Simulation summary

Crystal & Space group & Theory & Result \\
\hline
TiTaSbO6 & P-1 & r2SCAN shifted to the HSE06 gap & refractive index n at 15° from [100] (λ = 589 nm) 2.33; n(589 nm) at 28° from c 2.36; real part of the refractive index at 589 nm with the electric field 32° off the b axis 2.45 \\
GaN$_2$PdTi$_6$ & Fm-3m & DFT (r2SCAN) & magnetisation μ$_{0M}$ 0.14 T; spin polarisation P(E$_F$) 55 % \\
HInSe$_2$ & Pc & hybrid DFT (HSE06) & calculated direct band gap 1.50 eV; calculated SOC-corrected band gap 1.49 eV \\
FePt6Cu & Fm-3m & DFT (r2SCAN) & B$_0$ 246 GPa \\
Ba$_3$F$_{12}$Y$_2$ & P4/mbm & r2SCAN + SOC & r2SCAN+SOC band gap 8.02 eV \\
Fe$_5$Ni$_3$ & Fmmm & DFT (r2SCAN) & optical reflectivity R at 450 nm 57 %; optical reflectivity R at 550 nm 60 %; optical reflectivity R at 633 nm 60 %; optical reflectivity R at 650 nm 60 % \\
CrSi2-type Ge$_2$V & - & DFT (r2SCAN) & net magnetic moment μ 0.14 μB/atom \\
C$_{14}$H$_{12}$N$_6$O$_6$Zn & P2$_1$/c & r2SCAN+rVV10 shifted to the HSE06 gap & n(589 nm) at 4° from c 1.77; n (E ∥ b, λ = 589 nm) 1.92; principal refractive index at 589 nm (axis close to the bc-plane normal) 2.13 \\
Cl$_2$F$_2$FeK$_2$ & C2/m & r2SCAN+U shifted to the HSE06 gap & photon energy hν at the 1 per micron onset of direct absorption 4.75 eV; calculated absorption threshold measured from the band-gap energy 0.50 eV; photon energy hν at the 10 per micron onset of direct absorption 6.58 eV; direct absorption coefficient at 589 nm 0.00 per μm; limiting efficiency of a 0.5-micrometre-thick solar cell based on the direct absorption spectrum 0.0 % \\
CuMnNa$_2$O$_4$ & P2/m & r2SCAN+U & hole mass 2° off the c-axis 1.6 m_0; hole effective mass along the b axis 7.9 m_0; m$_h$* (2° from a*) 17 m_0 \\
Ag$_2$CePbBr$_8$ & P-1 & hybrid DFT (HSE06) & calculated direct band gap 1.39 eV; calculated SOC-corrected band gap 1.22 eV; calculated direct band gap with SOC 1.22 eV \\
Cl$_4$I$_2$Rb$_2$Th & I4/mmm & hybrid DFT (HSE06) & calculated direct band gap 5.04 eV; calculated SOC-corrected band gap 4.73 eV; calculated direct band gap with SOC 4.73 eV \\